r²SCAN+rVV10 gives the trigonal PbHgSe2(11-21) surface (space group P3m1) a surface energy of 0.43 J/m2.